Relaxed structures from a DFT study of interstitial H in a stack of amorphous HfO2 between Ru(0001) electrodes

They can include metastable forms and reference structures, such as a clean host or a free molecule. Learned potentials proposed many of the starting structures, and made any amorphous part.

A periodic cell (HHf43O86Ru75), relaxed in r2SCAN:
205
Lattice="9.7515 0 0 0.3751 9.7442 0 0.8912 0.2495 27.3937" pbc="T T T"
Ru 9.483 0.326 0.037
Ru 2.331 0.966 0.04
Ru 7.586 2.289 0.034
Ru 5.773 4.174 0.005
Ru 9.092 7.402 0.022
Ru 1.947 8.127 0.003
Ru 0.417 2.833 0.113
Ru 8.323 4.81 0.054
Ru 3.848 0.493 2.043
Ru 6.46 1.149 2.028
Ru 4.588 3.104 2.026
Ru 2.72 5.078 1.984
Ru 5.334 5.733 1.994
Ru 7.955 6.35 2.04
Ru 0.844 6.991 2.029
Ru 3.48 7.65 2.001
Ru 6.104 8.304 1.992
Ru 9.091 1.787 2.124
Ru 1.966 2.447 2.141
Ru 7.225 3.737 2.123
Ru 9.853 4.413 2.111
Ru 8.708 8.943 2.056
Ru 1.602 9.597 2.06
Ru 9.462 0.272 4.225
Ru 2.359 0.925 4.211
Ru 4.98 1.579 4.18
Ru 7.592 2.21 4.207
Ru 0.466 2.885 4.214
Ru 3.094 3.583 4.176
Ru 5.708 4.228 4.159
Ru 8.353 4.855 4.199
Ru 1.247 5.506 4.199
Ru 3.848 6.144 4.178
Ru 6.463 6.799 4.186
Ru 9.104 7.443 4.202
Ru 1.978 8.083 4.205
Ru 4.607 8.734 4.189
Ru 7.213 9.38 4.194
Ru 1.981 2.457 6.309
Ru 4.6 3.115 6.268
Ru 7.196 3.739 6.287
Ru 9.845 4.404 6.329
Ru 2.726 5.069 6.336
Ru 7.978 6.331 6.337
Ru 3.474 7.655 6.336
Ru 3.841 0.485 6.351
Ru 6.473 1.153 6.357
Ru 9.092 1.795 6.361
Ru 5.349 5.71 6.359
Ru 0.841 7.011 6.372
Ru 6.074 8.31 6.365
Ru 8.699 8.95 6.383
Ru 1.581 9.603 6.355
Ru 3.159 3.556 8.307
Ru 8.333 4.778 8.349
Ru 2.348 0.968 8.444
Ru 4.977 1.672 8.365
Ru 7.545 2.274 8.386
Ru 0.558 2.868 8.36
Ru 5.706 4.183 8.367
Ru 6.521 6.808 8.429
Ru 9.084 7.388 8.404
Ru 1.977 8.12 8.388
Ru 4.547 8.744 8.449
Ru 7.127 9.459 8.447
Ru 9.441 0.225 8.492
Ru 1.215 5.482 8.459
Ru 3.843 6.123 8.504
O 1.627 2.091 10.158
O 8.703 3.455 10.319
O 7.615 7.067 10.358
O 6.461 0.292 10.566
O 1.233 5.28 10.638
O 9.201 0.142 10.815
O 3.678 5.909 10.786
Hf 2.092 7.277 10.922
Hf 8.882 5.468 10.951
Hf 4.463 0.192 11.146
Hf 2.724 3.768 11.097
Hf 5.651 6.275 11.077
Hf 9.68 2.023 11.263
Hf 8.094 8.731 11.527
O 4.038 2.132 11.612
O 6.975 4.904 11.666
O 9.879 7.335 11.695
O 2.969 9.019 11.693
O 5.795 8.149 11.854
O 1.182 3.217 12.308
O 3.467 4.23 12.92
H 6.743 2.442 12.983
O 9.172 4.931 12.986
O 5.328 6.06 13.189
O 2.257 7.017 13.168
O 7.928 7.061 13.24
O 9.078 1.796 13.326
O 4.445 0.28 13.352
O 7.598 9.524 13.382
O 6.236 3.006 13.585
Hf 4.166 2.406 13.742
Hf 7.238 4.91 13.745
Hf 10.032 6.673 13.768
Hf 2.82 9.233 13.775
O 2.216 1.561 13.894
Hf 6.158 7.985 13.93
Hf 0.747 2.986 14.328
Hf 3.577 5.828 14.313
O 10.416 8.767 14.392
O 1.46 5.007 14.589
O 4.233 7.919 14.651
Hf 8.399 0.563 14.848
O 8.537 3.921 15.23
O 4.29 4.148 15.232
O 6.681 6.174 15.23
O 4.334 1.586 15.69
O 9.535 6.613 15.812
O 6.44 8.698 15.874
O 2.651 9.471 15.868
O 9.847 1.603 15.954
O 7.276 1.542 16.199
O 1.924 3.137 16.242
O 2.58 6.749 16.158
O 8.857 8.939 16.508
Hf 4.628 9.449 16.479
Hf 1.121 8.328 16.562
Hf 1.329 5.122 16.676
Hf 7.582 7.085 16.768
Hf 4.024 3.152 16.964
Hf 7.938 3.373 17.057
O 5.929 3.574 17.694
O 5.322 6.532 17.677
Hf 0.984 1.939 17.822
O 3.089 4.788 17.809
O 7.84 5.366 17.849
O 9.913 3.94 17.924
Hf 7.427 0.29 17.96
O 5.461 0.673 17.979
O 1.02 6.682 18.083
O 3.831 8.766 18.148
O 1.066 9.632 18.175
O 3.002 1.821 18.262
Hf 3.337 6.807 18.388
O 8.502 1.962 18.471
O 7.464 8.117 18.517
Hf 6.01 5.208 18.99
Hf 4.323 0.799 19.673
Hf 9.596 5.512 19.736
O 4.302 6.043 20.047
O 2.428 7.576 20.058
O 8.614 9.761 20.062
O 7.34 6.147 20.223
Hf 1.023 9.022 20.218
O 1.564 4.826 20.294
O 10.404 1.586 20.401
O 8.465 3.94 20.357
O 9.505 7.444 20.444
O 5.532 8.763 20.4
O 6.144 1.452 20.627
O 5.635 4.068 20.644
Hf 7.454 8.112 20.708
Hf 8.34 1.998 20.819
O 3.197 9.74 20.791
O 3.608 2.473 20.881
Hf 3.226 4.554 21.313
Hf 4.018 7.782 21.392
Hf 7.023 5.031 21.976
Hf 2.01 1.453 22.078
Hf 5.333 2.429 22.237
O 5.907 6.87 22.171
O 1.226 9.299 22.219
O 8.893 5.664 22.444
O 2.964 6.238 22.429
O 7.32 3.034 22.454
O 2.025 3.452 22.705
O 7.711 8.606 22.733
O 8.875 1.284 22.751
O 4.793 4.26 22.918
O 3.975 1.163 23
O 4.07 8.35 23.363
Hf 9.43 9.109 23.587
O 10.395 7.398 24.037
O 6.97 5.348 24.084
Hf 6.198 7.479 24.126
O 1.717 1.287 24.158
Hf 2.661 6.902 24.31
Hf 8 2.233 24.377
O 5.994 2.367 24.425
Hf 9.147 5.793 24.399
O 9.371 3.685 24.451
Hf 1.65 3.257 24.74
Hf 3.541 0.244 24.757
Hf 5.354 4.304 24.953
O 4.619 6.311 25.033
O 1.595 5.339 25.058
O 7.972 7.39 25.147
O 8.467 0.428 25.191
O 5.692 9.105 25.238
O 3.57 3.511 25.293
O 2.612 8.597 25.392
Ru 5.879 1.878 27.348
Ru 2.025 5.68 27.32
Ru 4.725 6.363 27.277
Ru 7.446 7.033 27.273
Ru 5.517 9.018 27.324
Ru 8.171 9.695 27.322
Ru 3.897 3.738 27.378

A periodic cell (HHf43O86Ru75), relaxed in r2SCAN:
205
Lattice="9.7515 0 0 0.3751 9.7442 0 0.8912 0.2495 27.3937" pbc="T T T"
Ru 9.458 0.322 0.021
Ru 2.298 0.952 0.045
Ru 7.556 2.275 0.03
Ru 5.743 4.162 0.003
Ru 9.068 7.39 -0.003
Ru 0.396 2.825 0.116
Ru 8.297 4.794 0.059
Ru 3.821 0.485 2.035
Ru 6.432 1.138 2.012
Ru 4.562 3.095 2.022
Ru 2.694 5.063 1.984
Ru 5.302 5.712 1.999
Ru 7.928 6.339 2.029
Ru 0.816 6.977 2.017
Ru 3.451 7.633 1.997
Ru 6.073 8.291 1.986
Ru 8.677 8.929 2.037
Ru 1.571 9.583 2.048
Ru 9.059 1.78 2.112
Ru 1.936 2.44 2.135
Ru 7.188 3.729 2.117
Ru 9.822 4.401 2.115
Ru 9.428 0.26 4.195
Ru 2.333 0.91 4.19
Ru 4.946 1.574 4.173
Ru 7.557 2.207 4.203
Ru 0.432 2.877 4.202
Ru 3.07 3.565 4.187
Ru 5.667 4.202 4.165
Ru 8.319 4.839 4.197
Ru 1.221 5.493 4.184
Ru 3.814 6.122 4.181
Ru 6.434 6.777 4.178
Ru 9.074 7.43 4.185
Ru 1.944 8.063 4.19
Ru 4.57 8.721 4.168
Ru 7.185 9.37 4.167
Ru 3.802 0.479 6.333
Ru 6.44 1.143 6.33
Ru 9.055 1.784 6.338
Ru 1.935 2.427 6.273
Ru 4.559 3.115 6.339
Ru 7.152 3.74 6.306
Ru 9.815 4.41 6.32
Ru 7.945 6.326 6.306
Ru 0.803 6.996 6.347
Ru 3.443 7.636 6.332
Ru 6.051 8.282 6.308
Ru 8.679 8.933 6.346
Ru 1.558 9.586 6.326
Ru 2.692 5.038 6.376
Ru 5.317 5.693 6.367
Ru 0.477 2.892 8.315
Ru 2.329 0.902 8.413
Ru 4.994 1.644 8.372
Ru 7.495 2.257 8.365
Ru 3.058 3.466 8.382
Ru 5.674 4.163 8.384
Ru 8.326 4.699 8.375
Ru 1.189 5.519 8.443
Ru 6.487 6.816 8.437
Ru 9.026 7.415 8.411
Ru 1.952 8.097 8.366
Ru 4.516 8.695 8.377
Ru 7.094 9.423 8.366
Ru 9.469 0.238 8.45
Ru 3.791 6.131 8.49
O 1.744 2.427 9.938
O 6.196 0.209 10.328
O 8.82 3.696 10.272
O 7.681 7.314 10.268
O 9.736 0.174 10.621
O 1.184 5.466 10.631
O 3.598 6.068 10.801
Hf 5.59 6.373 10.93
Hf 8.83 5.664 10.969
Hf 1.96 7.434 11.036
Hf 9.703 2.131 11.236
Hf 2.747 3.987 11.181
Hf 8.309 9.205 11.201
Hf 4.365 0.313 11.281
H 7.883 1.467 11.283
O 3.976 2.272 11.571
O 6.933 5.176 11.698
O 9.723 7.504 11.836
O 5.582 8.115 11.806
O 2.935 9.146 11.782
O 1.22 3.335 12.305
O 3.641 4.395 12.894
O 9.111 5.122 12.915
O 2.215 7.01 13.14
O 4.853 0.466 13.225
O 7.825 9.38 13.163
O 9.397 1.626 13.264
O 6.312 3.093 13.627
O 5.509 6.18 13.625
Hf 4.443 2.53 13.72
Hf 7.234 4.814 13.842
Hf 6.163 8.184 13.788
O 2.39 1.56 13.88
Hf 9.974 6.652 13.909
Hf 2.618 9.313 13.873
Hf 3.609 5.931 14.342
O 7.861 7 14.267
Hf 0.915 2.93 14.362
O 10.452 8.724 14.431
O 4.192 8.193 14.52
O 1.5 5.012 14.587
Hf 8.46 0.597 14.768
O 8.841 3.716 15.086
O 4.18 4.185 15.266
O 4.425 1.59 15.662
O 6.915 5.115 15.825
O 6.32 8.506 15.844
O 9.947 1.459 15.925
O 9.666 6.534 15.977
O 2.613 9.489 15.958
O 7.329 1.561 16.117
O 2.699 6.766 16.148
O 1.956 3.094 16.257
O 8.84 8.939 16.368
Hf 4.612 9.467 16.453
Hf 7.509 6.938 16.614
Hf 1.085 8.309 16.633
Hf 1.43 5.103 16.676
Hf 7.901 3.52 16.876
Hf 4.069 3.135 16.966
O 5.399 6.504 17.692
Hf 0.966 1.937 17.776
O 5.915 3.525 17.791
O 9.932 3.945 17.847
O 3.143 4.769 17.835
Hf 7.51 0.29 17.867
O 5.531 0.602 17.948
O 7.949 5.371 18.044
O 1.165 6.704 18.101
O 3.018 1.767 18.229
O 3.872 8.773 18.165
O 0.988 9.625 18.201
O 8.47 2.029 18.436
Hf 3.405 6.792 18.387
O 7.604 8.064 18.401
Hf 6.059 5.163 19.03
Hf 4.332 0.736 19.611
Hf 9.535 5.522 19.622
O 8.649 9.762 20.01
O 4.311 5.961 20.066
O 2.49 7.559 20.066
O 1.52 4.808 20.227
Hf 1.064 8.983 20.214
O 7.367 6.165 20.301
O 10.403 1.552 20.422
O 9.546 7.42 20.436
O 5.542 8.672 20.364
O 8.567 3.962 20.47
O 6.127 1.385 20.613
Hf 7.502 8.157 20.588
O 5.773 4.03 20.693
Hf 8.344 2.005 20.76
O 3.596 2.492 20.844
O 3.223 9.72 20.798
Hf 3.101 4.547 21.291
Hf 4.05 7.724 21.405
Hf 7.096 5.03 22.018
Hf 2.009 1.419 22.053
Hf 5.317 2.435 22.166
O 5.811 6.743 22.243
O 1.228 9.247 22.233
O 2.883 6.239 22.436
O 7.304 3.007 22.468
O 8.923 5.682 22.595
O 8.839 1.243 22.72
O 1.935 3.425 22.681
O 7.686 8.516 22.679
O 4.667 4.204 22.937
O 3.971 1.16 22.967
O 4.078 8.335 23.376
Hf 9.385 9.072 23.534
O 1.716 1.263 24.146
O 6.927 5.279 24.139
Hf 6.131 7.423 24.13
O 10.34 7.431 24.231
Hf 7.959 2.188 24.334
Hf 2.608 6.914 24.305
O 5.957 2.331 24.441
O 9.322 3.635 24.546
Hf 9.106 5.774 24.519
Hf 3.568 0.254 24.722
Hf 1.609 3.229 24.689
Hf 5.263 4.25 24.895
O 1.606 5.305 25.061
O 4.554 6.275 25.052
O 8.414 0.382 25.156
O 7.874 7.341 25.206
O 5.681 9.086 25.249
O 3.517 3.382 25.334
O 2.653 8.606 25.404
Ru 5.858 1.873 27.334
Ru 2 5.658 27.307
Ru 4.696 6.342 27.276
Ru 7.409 7.019 27.285
Ru 5.487 9.007 27.32
Ru 8.141 9.681 27.298
Ru 3.872 3.721 27.388
Ru 2.819 8.366 27.39

A periodic cell (HHf43O86Ru75), relaxed in r2SCAN:
205
Lattice="9.7515 0 0 0.3751 9.7442 0 0.8912 0.2495 27.3937" pbc="T T T"
Ru 9.484 0.327 0.034
Ru 2.331 0.966 0.037
Ru 7.587 2.29 0.03
Ru 5.773 4.175 0.002
Ru 9.092 7.402 0.02
Ru 1.947 8.128 0.001
Ru 0.417 2.833 0.11
Ru 8.323 4.811 0.05
Ru 3.849 0.494 2.04
Ru 6.46 1.15 2.025
Ru 4.589 3.105 2.023
Ru 2.72 5.079 1.982
Ru 5.334 5.734 1.991
Ru 7.956 6.351 2.037
Ru 0.844 6.992 2.026
Ru 3.48 7.651 1.998
Ru 6.104 8.305 1.989
Ru 9.092 1.788 2.121
Ru 1.967 2.447 2.138
Ru 7.226 3.738 2.119
Ru 9.853 4.414 2.108
Ru 8.709 8.944 2.053
Ru 1.602 9.598 2.057
Ru 9.463 0.273 4.222
Ru 2.359 0.925 4.208
Ru 4.981 1.581 4.177
Ru 7.593 2.21 4.204
Ru 0.467 2.886 4.211
Ru 3.095 3.584 4.173
Ru 5.709 4.228 4.156
Ru 8.353 4.856 4.196
Ru 1.248 5.507 4.196
Ru 3.848 6.145 4.175
Ru 6.464 6.801 4.183
Ru 9.105 7.444 4.199
Ru 1.979 8.084 4.202
Ru 4.608 8.735 4.186
Ru 7.213 9.381 4.191
Ru 3.843 0.486 6.348
Ru 1.982 2.458 6.306
Ru 4.601 3.115 6.266
Ru 7.197 3.739 6.283
Ru 9.846 4.404 6.325
Ru 2.726 5.069 6.333
Ru 7.978 6.332 6.333
Ru 3.475 7.656 6.334
Ru 6.474 1.155 6.355
Ru 9.093 1.796 6.358
Ru 5.349 5.711 6.356
Ru 0.842 7.012 6.369
Ru 6.075 8.311 6.362
Ru 8.7 8.951 6.38
Ru 1.582 9.604 6.352
Ru 3.159 3.556 8.304
Ru 8.332 4.784 8.342
Ru 2.349 0.968 8.441
Ru 4.978 1.673 8.363
Ru 7.55 2.277 8.386
Ru 0.558 2.867 8.359
Ru 5.707 4.183 8.364
Ru 6.522 6.81 8.426
Ru 9.085 7.388 8.4
Ru 1.978 8.119 8.386
Ru 4.548 8.744 8.446
Ru 7.128 9.46 8.445
Ru 9.441 0.225 8.489
Ru 1.215 5.481 8.457
Ru 3.843 6.123 8.502
O 1.638 2.084 10.157
O 8.703 3.436 10.327
O 7.616 7.057 10.355
O 6.462 0.294 10.567
O 1.235 5.274 10.633
O 9.202 0.131 10.802
O 3.679 5.904 10.783
Hf 8.883 5.455 10.948
Hf 2.091 7.271 10.92
Hf 4.465 0.186 11.149
Hf 2.728 3.764 11.096
Hf 5.652 6.27 11.074
Hf 9.691 2.007 11.265
Hf 8.093 8.724 11.52
O 4.059 2.134 11.61
O 6.971 4.889 11.657
O 9.879 7.327 11.694
O 2.968 9.015 11.691
O 5.799 8.145 11.849
O 1.189 3.213 12.304
H 6.475 2.757 12.576
O 3.463 4.224 12.923
O 9.178 4.92 12.981
O 5.323 6.058 13.183
O 2.26 7.006 13.163
O 7.921 7.033 13.232
O 9.119 1.767 13.322
O 4.444 0.27 13.35
O 7.608 9.493 13.381
O 6.229 3.016 13.476
Hf 4.174 2.399 13.747
Hf 7.242 4.912 13.745
Hf 10.034 6.665 13.765
Hf 2.818 9.224 13.774
O 2.226 1.558 13.892
Hf 6.156 7.977 13.928
Hf 0.758 2.974 14.324
Hf 3.58 5.82 14.312
O 10.422 8.757 14.389
O 1.458 5.002 14.59
O 4.231 7.914 14.649
Hf 8.385 0.576 14.834
O 8.507 3.914 15.219
O 4.303 4.139 15.23
O 6.671 6.175 15.229
O 4.344 1.583 15.688
O 9.53 6.608 15.807
O 6.436 8.695 15.872
O 2.651 9.472 15.866
O 9.841 1.607 15.953
O 7.266 1.547 16.192
O 1.928 3.132 16.24
O 2.578 6.749 16.156
O 8.853 8.942 16.494
Hf 4.628 9.445 16.478
Hf 1.116 8.329 16.553
Hf 1.332 5.12 16.675
Hf 7.582 7.083 16.763
Hf 4.025 3.148 16.966
Hf 7.934 3.374 17.056
O 5.927 3.572 17.698
O 5.318 6.532 17.675
Hf 0.981 1.936 17.818
O 3.091 4.787 17.806
O 7.837 5.365 17.846
O 9.909 3.938 17.915
Hf 7.427 0.288 17.951
O 5.46 0.67 17.976
O 1.016 6.679 18.081
O 3.831 8.766 18.148
O 1.062 9.629 18.17
O 3.001 1.816 18.259
Hf 3.333 6.808 18.386
O 8.499 1.959 18.465
O 7.467 8.115 18.511
Hf 6.007 5.209 18.987
Hf 4.322 0.796 19.671
Hf 9.595 5.513 19.735
O 4.299 6.043 20.044
O 2.424 7.575 20.055
O 8.612 9.76 20.057
O 7.338 6.147 20.22
Hf 1.02 9.022 20.214
O 1.562 4.824 20.29
O 10.402 1.584 20.397
O 8.461 3.938 20.35
O 9.503 7.443 20.443
O 5.531 8.76 20.397
O 6.142 1.451 20.625
O 5.63 4.069 20.643
Hf 7.452 8.112 20.703
Hf 8.338 1.996 20.815
O 3.195 9.738 20.789
O 3.607 2.471 20.878
Hf 3.225 4.552 21.311
Hf 4.015 7.781 21.389
Hf 7.022 5.03 21.973
Hf 2.008 1.452 22.075
Hf 5.331 2.427 22.235
O 5.904 6.868 22.169
O 1.224 9.298 22.215
O 7.318 3.033 22.45
O 8.893 5.661 22.439
O 2.962 6.236 22.426
O 8.875 1.282 22.747
O 2.023 3.45 22.701
O 7.709 8.605 22.729
O 4.789 4.258 22.917
O 3.973 1.162 22.998
O 4.068 8.348 23.36
Hf 9.429 9.107 23.583
O 10.395 7.396 24.032
O 6.969 5.346 24.08
Hf 6.197 7.478 24.123
O 1.716 1.286 24.155
Hf 2.66 6.901 24.308
Hf 7.999 2.232 24.373
O 5.993 2.366 24.422
O 9.37 3.683 24.448
Hf 9.147 5.791 24.394
Hf 1.649 3.255 24.738
Hf 3.539 0.242 24.754
Hf 5.353 4.303 24.95
O 4.618 6.31 25.03
O 1.593 5.338 25.055
O 7.972 7.389 25.142
O 8.464 0.426 25.187
O 5.691 9.104 25.234
O 3.568 3.512 25.291
O 2.608 8.596 25.389
Ru 5.879 1.879 27.345
Ru 2.026 5.681 27.318
Ru 4.725 6.364 27.273
Ru 7.447 7.034 27.269
Ru 5.518 9.019 27.32
Ru 8.171 9.696 27.318
Ru 3.897 3.739 27.375

A periodic cell (HHf43O86Ru75), relaxed in r2SCAN:
205
Lattice="9.7515 0 0 0.3751 9.7442 0 0.8912 0.2495 27.3937" pbc="T T T"
Ru 9.485 0.324 0.039
Ru 2.332 0.964 0.042
Ru 7.588 2.287 0.035
Ru 5.774 4.172 0.007
Ru 9.094 7.4 0.025
Ru 1.948 8.125 0.006
Ru 0.419 2.831 0.114
Ru 8.325 4.808 0.055
Ru 3.85 0.491 2.045
Ru 6.461 1.147 2.03
Ru 4.59 3.102 2.028
Ru 2.722 5.076 1.986
Ru 5.335 5.73 1.996
Ru 7.957 6.348 2.042
Ru 0.846 6.989 2.031
Ru 3.482 7.648 2.003
Ru 6.106 8.302 1.994
Ru 9.093 1.785 2.126
Ru 1.968 2.444 2.143
Ru 7.227 3.735 2.123
Ru 9.855 4.411 2.113
Ru 8.71 8.941 2.058
Ru 1.603 9.595 2.062
Ru 9.464 0.27 4.227
Ru 2.361 0.922 4.213
Ru 4.982 1.578 4.182
Ru 7.594 2.207 4.209
Ru 0.468 2.882 4.216
Ru 3.096 3.581 4.178
Ru 5.71 4.225 4.161
Ru 8.355 4.853 4.201
Ru 1.249 5.504 4.201
Ru 3.849 6.142 4.18
Ru 6.465 6.797 4.188
Ru 9.106 7.44 4.205
Ru 1.98 8.081 4.207
Ru 4.609 8.732 4.191
Ru 7.215 9.377 4.196
Ru 1.984 2.455 6.311
Ru 4.603 3.113 6.271
Ru 7.199 3.736 6.288
Ru 9.847 4.401 6.33
Ru 2.728 5.066 6.338
Ru 7.98 6.328 6.339
Ru 3.477 7.653 6.339
Ru 3.844 0.483 6.352
Ru 6.475 1.151 6.359
Ru 9.095 1.793 6.363
Ru 5.351 5.708 6.361
Ru 0.843 7.009 6.375
Ru 6.077 8.308 6.366
Ru 8.701 8.948 6.384
Ru 1.583 9.601 6.357
Ru 3.161 3.554 8.309
Ru 8.334 4.779 8.349
Ru 2.351 0.966 8.447
Ru 4.98 1.669 8.368
Ru 7.551 2.273 8.389
Ru 0.56 2.865 8.363
Ru 5.709 4.181 8.369
Ru 6.523 6.806 8.43
Ru 9.086 7.385 8.405
Ru 1.98 8.117 8.39
Ru 7.13 9.458 8.45
Ru 9.442 0.222 8.494
Ru 1.217 5.479 8.462
Ru 3.844 6.12 8.507
Ru 4.549 8.742 8.451
O 1.637 2.086 10.161
O 8.702 3.441 10.33
O 7.618 7.061 10.359
O 6.461 0.298 10.571
O 1.234 5.277 10.639
O 9.201 0.135 10.807
O 3.679 5.904 10.789
Hf 2.092 7.273 10.925
Hf 8.883 5.46 10.953
Hf 2.728 3.767 11.101
Hf 5.651 6.272 11.078
Hf 4.463 0.189 11.154
Hf 9.689 2.012 11.267
Hf 8.092 8.727 11.524
O 4.057 2.136 11.615
O 6.971 4.893 11.662
O 9.879 7.33 11.699
O 2.967 9.018 11.696
O 5.799 8.147 11.852
O 1.188 3.216 12.307
H 6.5 2.724 12.61
O 3.462 4.226 12.929
O 9.177 4.922 12.987
O 5.323 6.06 13.187
O 2.259 7.009 13.167
O 7.921 7.038 13.237
O 9.113 1.774 13.325
O 4.444 0.273 13.355
O 7.606 9.497 13.385
O 6.231 3.015 13.493
Hf 4.172 2.402 13.752
Hf 7.241 4.914 13.75
Hf 10.033 6.669 13.769
Hf 2.816 9.228 13.779
O 2.223 1.561 13.896
Hf 6.155 7.98 13.932
Hf 0.755 2.98 14.328
Hf 3.579 5.823 14.316
O 10.421 8.761 14.393
O 1.458 5.006 14.595
O 4.229 7.917 14.654
Hf 8.383 0.581 14.839
O 8.511 3.917 15.226
O 4.303 4.142 15.234
O 6.671 6.177 15.233
O 4.341 1.586 15.694
O 9.53 6.612 15.812
O 6.435 8.698 15.876
O 2.65 9.475 15.871
O 9.841 1.609 15.955
O 7.265 1.552 16.197
O 1.926 3.136 16.244
O 2.575 6.754 16.162
O 8.852 8.947 16.497
Hf 4.626 9.448 16.483
Hf 1.114 8.333 16.557
Hf 1.328 5.124 16.68
Hf 7.582 7.087 16.766
Hf 4.023 3.152 16.97
Hf 7.933 3.378 17.062
O 5.925 3.576 17.703
O 5.314 6.536 17.679
Hf 0.98 1.94 17.82
O 3.088 4.791 17.81
O 7.834 5.369 17.849
O 9.908 3.941 17.921
Hf 7.426 0.291 17.955
O 5.459 0.673 17.981
O 1.013 6.682 18.087
O 3.829 8.771 18.154
O 1.06 9.633 18.174
O 2.999 1.821 18.264
Hf 3.33 6.812 18.39
O 8.499 1.963 18.469
O 7.466 8.119 18.515
Hf 6.005 5.214 18.991
Hf 4.32 0.8 19.675
Hf 9.594 5.516 19.743
O 4.297 6.048 20.048
O 2.422 7.579 20.061
O 8.61 9.764 20.061
O 7.335 6.151 20.224
Hf 1.019 9.026 20.22
O 1.561 4.827 20.296
O 10.4 1.588 20.404
O 8.457 3.942 20.352
O 9.501 7.447 20.449
O 5.529 8.764 20.402
O 6.141 1.454 20.629
O 5.626 4.074 20.647
Hf 7.45 8.116 20.708
Hf 8.336 2 20.819
O 3.194 9.742 20.794
O 3.606 2.473 20.884
Hf 3.226 4.555 21.315
Hf 4.013 7.784 21.394
Hf 7.018 5.033 21.976
Hf 2.007 1.455 22.08
Hf 5.33 2.429 22.241
O 5.902 6.872 22.174
O 1.222 9.302 22.22
O 8.892 5.661 22.439
O 2.963 6.238 22.431
O 7.318 3.037 22.454
O 2.025 3.453 22.707
O 7.707 8.607 22.734
O 8.869 1.282 22.752
O 4.792 4.261 22.921
O 3.973 1.164 23.004
O 4.065 8.351 23.365
Hf 9.427 9.108 23.589
O 10.395 7.396 24.03
O 6.97 5.35 24.084
Hf 6.199 7.481 24.128
O 1.715 1.289 24.16
Hf 2.66 6.902 24.313
Hf 7.999 2.234 24.377
O 5.994 2.368 24.427
Hf 9.147 5.793 24.394
O 9.371 3.685 24.451
Hf 1.65 3.257 24.744
Hf 3.537 0.243 24.76
Hf 5.354 4.306 24.955
O 4.619 6.313 25.035
O 1.592 5.34 25.061
O 7.975 7.392 25.145
O 8.467 0.429 25.193
O 5.69 9.106 25.239
O 3.57 3.515 25.295
O 2.605 8.597 25.395
Ru 5.88 1.876 27.35
Ru 2.027 5.679 27.323
Ru 4.726 6.362 27.278
Ru 7.448 7.031 27.273
Ru 5.518 9.016 27.325
Ru 8.172 9.693 27.323
Ru 3.898 3.737 27.379
